Calculated properties

1. Pb₂MgSnSe₄ [#10]: PBEsol mean atomic volume 25.9 Å3/atom